First-principles data

Cl-doped ZnSe (F-43m, 3.4×10²⁰ cm⁻³, 1.56% of Se sites substituted), periodically doped with neutral impurities, r2SCAN cell parameters from before doping, excluding SOC | LAK on r2SCAN geometries (remark: not checked against measurements) | shift of the valence band edge on doping (aligned at the host's cores) -0.027 eV | spectral weight kept by the valence band edge 97 % | share of the valence band edge on Cl 0.2 % | shift of the conduction band edge on doping (aligned at the host's cores) -0.065 eV | spectral weight kept by the conduction band edge 98 % | share of the conduction band edge on Cl 1.0 %